DFT results

At the DFT-PBEsol level, a (010) slab of AlBN2 (space group Cm, no. 8) (d_slab = 4.1 Å) (remark: doubtful: it includes the strain energy of another functional's geometry) shows a surface energy σ of 2.25 J/m2. At the r2SCAN+rVV10 level, a (100) slab of Cs2Se3 (space group Cmc2_1, no. 36) (d_slab = 16.2 Å) shows an electron affinity (EA) of 3.51 eV.